Computed values

the reaction 22 Mo(s) + MoO2(acac)2(g) → 10 Mo2C(s) + 3 MoO2(s) + 7 H2(g) (acac: acetylacetonate) was studied in rev-vdW-DF2 (remark: this method missed its lab check, putting depositions too far uphill), where its ZPE-uncorrected reaction energy (electronic energies only) equals -9.83 eV, its reaction free energy at 200 °C with each gas at 1 bar equals -14.19 eV, its reaction free energy at 300 °C with each gas at 1 bar equals -14.71 eV and its reaction free energy at 400 °C with each gas at 1 bar equals -15.26 eV. Within PBEsol on HSE06 geometries, Al on Si's site in 4H-SiC (P63mc) (4H polytype, charge 0, spin 1/2, on the hexagonal site of Si, about C1 symmetry, nucleus: Si with 4 C at 1.85 to 1.90 Å, 1.85 Å from the atom with the most spin, mean of 2 alike) (remark: the cell is far too small for this state; sensitive to the k-mesh; the isotropic part lacks core polarization) is found to have an isotropic ²⁹Si hyperfine parameter A_iso of 5.23 MHz and a ²⁹Si dipolar hyperfine coupling T (A∥ = a_iso + 2T) of -0.30 MHz. Within HSE06 + Boltzmann transport with a constant relaxation time, D024 Pt3Ti (P63/mmc) (structure optimized with r2SCAN) (remark: the same calculation in r2SCAN missed its lab check on Hall coefficients for a constant mean free path) is found to have an ordinary Hall effect (OHE) coefficient in a weak a-axis magnetic field at 295 K (negative for electrons) of 120 ×10⁻¹⁰ m³/C, an ordinary Hall coefficient R_0 in the low-field limit (T = 295 K, H ∥ c, negative for electrons) of 247 ×10⁻¹⁰ m³/C and an ordinary Hall effect (OHE) coefficient averaged over orientations at 295 K (weak field, negative for electrons) of 163 ×10⁻¹⁰ m³/C. Within r2SCAN+rVV10, an O atom (bonded to H and C, and to 2 Mo of the surface) of intact adsorbed BuOH on Mo(110), with half a layer of O in threefold hollows (2×1) (coverage 0.89 per nm²) is found to have a d(O–H) of 0.97 Å, a d(O–C) of 1.48 Å, a shortest O(adsorbate)–Mo(surface) bond length of 2.36 Å, a maximum O–Mo bond distance to the substrate of 2.47 Å and a height z (z = 0 at the top heavy atom of the adsorbate-free surface) of 0.9 Å. Ru(C2H5)F4* → Ru(C2H4)F4* + H* on the Al-terminated RuAl(100) surface was studied in r2SCAN+rVV10//rev-vdW-DF2 (remark: the same calculation in rev-vdW-DF2 missed its lab check), where its intrinsic activation energy of the surface step, from the adsorbed reactant equals 2.31 eV. Within PBEsol on HSE06 geometries, Sb on the N site in beta-Si3N4 (P63/m) (charge -3, spin 1/2, on the N site with 3 Si at a mean 1.74 Å, about C1 symmetry, nucleus: Si with 4 N at 1.71 to 1.82 Å, 2.69 Å from the atom with the most spin) (remark: this charge is never the stable one; the isotropic part lacks core polarization) is found to have an isotropic ²⁹Si hyperfine parameter A_iso of -17.5 MHz and a ²⁹Si dipolar hyperfine coupling T (A∥ = a_iso + 2T) of -4.14 MHz. Within r2SCAN with semicore states, a Ga atom (bonded to 4 O at 1.82 to 1.89 Å) in a-InGaZnO4 (low density, 4.75 g/cc) (no defects, quench #8) (remark: such values missed their lab check; a learned potential made the glass) is found to have a ⁷¹Ga quadrupole coupling constant (C_Q) of -21.9 MHz. Within ωB97M-V//ωB97X-D3(BJ), the gas-phase dissociation InMe(NEtMe)⁻ → InMe + NEtMe⁻ (remark: not checked against measurements) is found to have a dissociation energy (T = 0 K) of 2.06 eV.